Calculated properties

DFT-r2SCAN run on V4Au2C3 (space group R-3m), (0001) surface plane finished: surface energy = 0.79 J m-2
DFT-r2SCAN run on HfSnO4 (space group Pmma) finished: formation enthalpy = -2.81 eV/atom
DFT-r2SCAN run on AcSi3 (space group R-3m) finished: V/N = 21.6 Å³/atom
DFT-r2SCAN run on Mg16Ge16AsN31 (space group P1) finished: magnetic moment = 0.00 μB/atom
DFT-r2SCAN run on TaO(AsO4) (space group Pnma) finished: theoretical density = 5.16 g/cc, cohesive energy of the solid = 5.76 eV/atom
DFT-r2SCAN run on Cu3AsTe4 (space group P-43m) finished: theoretical density = 6.08 g/cc, energy above the convex hull of competing phases = 14 meV/atom, cohesive energy of the solid = 3.01 eV/atom, Fermi-level density of states = 0.39 per eV per atom
DFT-r2SCAN run on Rb2Ti2Nb5O10 (space group I4/mmm) finished: formation enthalpy = -2.48 eV/atom
DFT-r2SCAN run on Ni3RhPt2 (space group P4/mmm) finished: computed energy band gap = 0.00 eV